Formula & Symmetry & Case & Method & Remark & Direct multiphonon capture cross-section at 300 K (hole capture at charge 0) [cm²] \\
\hline
InGaZnO4 & P2/m & nearest-neighbor V_{Ga}–H_{i} pair, cation-ordered cell, M = 1 μB at charge +1, M = 0 μB at charge 0 & r²SCAN + one-dimensional multiphonon theory with HSE06 coupling & one charge is never the lowest (negative U); the spin is unsure; from an extrapolated curve; such values missed their lab check badly, and real capture can be far faster & 2.5e-15 \\